First-principles data

Q: What does B2GP-PLYP-D3(BJ)//ωB97X-D3(BJ) give for the gas-phase dissociative electron attachment e⁻ + BMe2(OiPr) → BMe2 + OiPr⁻ (remark: not checked against measurements)?
A: The 0 K thermochemical threshold energy is 4.11 eV.

Task: estimate the B2GP-PLYP-D3(BJ)//ωB97X-D3(BJ) result for the gas-phase dissociative electron attachment e⁻ + Nb(NMe2)5 → Nb(NMe2)4 + NMe2⁻ (remark: not checked against measurements).
Answer: 0 K thermochemical threshold energy 1.88 eV

Task: estimate the ωB97M-V//ωB97X-D3(BJ) result for the gas-phase dissociative electron attachment e⁻ + Al(iBu)Cl2 → AlCl2⁻ + iBu (remark: not checked against measurements).
Answer: 0 K thermochemical threshold energy 1.09 eV

Task: estimate the ωB97M-V//ωB97X-D3(BJ) result for the gas-phase dissociative ionization e⁻ + Hdmamp → (CH3)2NCHC(CH3)2OH⁺ + H + 2 e⁻ (parent molecule: 1-dimethylamino-2-methyl-2-propanol).
Answer: 0 K thermochemical threshold energy 9.04 eV

Task: estimate the PBE0-D3(BJ)//ωB97X-D3(BJ) result for the gas-phase dissociative electron attachment e⁻ + HfCpCl3 → HfCpCl2⁻ + Cl (remark: not checked against measurements; a ground state's spin is unsure).
Answer: 0 K thermochemical threshold energy 4.32 eV

Task: estimate the CCSD(T)//ωB97X-D3(BJ) result for the gas-phase dissociative ionization e⁻ + MoSF2 → MoF2⁺ + S + 2 e⁻ (remark: not checked against measurements; some of this molecule's thresholds have a large triples correction).
Answer: 0 K thermochemical threshold energy 13.54 eV

Q: What does r2SCAN-D4//ωB97X-D3(BJ) give for dissociative attachment of an electron to an isolated Mg(NH2) molecule yielding NH2⁻ and atomic Mg (remark: not checked against measurements)?
A: The 0 K thermochemical threshold energy is 1.52 eV.

Q: What does B2GP-PLYP-D3(BJ)//ωB97X-D3(BJ) give for the gas-phase dissociative ionization e⁻ + AsH2I → AsHI⁺ + H + 2 e⁻ (remark: not checked against measurements)?
A: The 0 K thermochemical threshold energy is 11.26 eV.

Task: estimate the CCSD(T)//ωB97X-D3(BJ) result for the gas-phase ion-pair formation e⁻ + SiH2(OMe)2 → SiH2(OMe)⁺ + OCH3⁻ + e⁻ (remark: not checked against measurements).
Answer: 0 K thermochemical threshold energy 10.54 eV

Q: What does ωB97M-V//ωB97X-D3(BJ) give for the gas-phase dissociative electron attachment e⁻ + C2H5I → CH3CHI + H⁻ (parent molecule: iodoethane) (remark: not checked against measurements)?
A: The 0 K thermochemical threshold energy is 3.41 eV.

Q: What does B2GP-PLYP-D3(BJ)//ωB97X-D3(BJ) give for CH⁺ formation from gas-phase CHCl (e⁻ + CHCl → CH⁺ + Cl + 2e⁻) (remark: this method's mean absolute error is over its lab check's limit; a ground state's spin is unsure)?
A: The 0 K thermochemical threshold energy is 14.70 eV.

Task: estimate the r2SCAN-D4//ωB97X-D3(BJ) result for AuBr⁺ formation from gas-phase AuBr2 (e⁻ + AuBr2 → AuBr⁺ + Br + 2e⁻) (remark: not checked against measurements).
Answer: 0 K thermochemical threshold energy 12.46 eV